CaZn3F8 (Cm) by HSE06 → high-frequency dielectric constant ε_∞ 2.14, optical index n 1.46, n_max − n_min 0.005, below-gap reflectance 0.036, electronic polarizability 10.4 Å³ per formula unit